Calculated properties

MS1 gives a Pt-on-Au substitution (5-fold site) in tetragonal LaAu3In4 intermetallic (#123) (1 out of 12) a DOS within ~0.4 eV of EF of 0.414 states/eV per atom. r²SCAN gives a neutral Si vacancy (site 2 of 4) in Ti5Nb5Si6 (Cm) (48-atom cell, from the pure elements) a formation energy of 3.69 eV. r2SCAN+SOC predicts that an Au-on-Ag substitution in tetragonal BaMg2AgZn intermetallic (#107) (1 out of 9) has a substitution energy of -1.13 eV. HSE gives a Zn-on-Mg substitution in orthorhombic MgIrP (magnesium iridium phosphide) (#62) (1 out of 8) a DOS within ~0.4 eV of EF of 0.175 states/eV per atom. BEEF-vdW predicts that trigonal RbLi2AcBi2 intermetallic (#164) has an average electron effective mass of 0.62 mₑ. GGA-PBEsol gives a (110)-oriented surface of monoclinic ScNbO4 (scandium niobium oxide) (#12) (t_film = 3.7 Å) an electron affinity of 3.15 eV. r²SCAN gives La substituting for Ti in rutile TiO2 (P42/mnm) (25% La) a M_tot per cell of 1 μB and a largest single-site spin moment (m_max) of 0.758 μB. r²SCAN predicts that the (11-20) surface of Ba2BiI (R-3m) (12.6 Å film) has a specific surface energy of 0.50 J/m². GGA-PBEsol gives monoclinic CuAg3Sb4 (copper silver antimonide) (#8) a mean interatomic distance between silver and its 9 nearest neighbouring atoms of 2.919 Å and a mean interatomic distance between copper and its 9 nearest neighbouring atoms of 2.871 Å. DD-RSH-CAM predicts that a neutral vacancy on the Se sublattice (next to 4 Zn) in rhombohedral Be2Zn3S3Se2 (#160) (70 atoms per supercell) has a theoretical width of the largest electronic gap close to EF of 4.026 eV and a theoretical energy of the lowest unoccupied state relative to the highest occupied state of 4.026 eV. DFT-LDA gives a Mg-on-Ni substitution in hexagonal Ni3N (1 out of 18) a DOS within ~0.4 eV of EF of 0.613 states/eV per atom. HSE predicts that a (11-20)-oriented surface of trigonal Cu2Al3 intermetallic (#164) (t_film = 8.2 Å) has a theoretical bandgap of 0.00 eV. HSE06@PBE predicts that a (100)-oriented surface of monoclinic TeSe5 (#5) (t_film = 10.5 Å) has an ionization potential of 6.07 eV. HSE predicts that neutral interstitial I in rhombohedral CsCaI3 (cesium calcium iodide) (#167) (30 atoms per supercell) has a M_tot per cell of 1 μB. HSE12 predicts that a (10-10)-oriented surface of hexagonal Sc3Pt2Ga3 intermetallic (#189) (t_film = 18.3 Å) (remark: doubtful: it includes the strain energy of another functional's geometry) has a specific surface energy of 1.72 J/m². HSE gives a neutral vacancy on the Bi sublattice in monoclinic Sr2AlBiO6 (strontium aluminum bismuth oxide) (#14) (40-atom supercell, elemental reference states) (remark: doubtful: two programs disagree under PBEsol) a formation energy of 9.34 eV.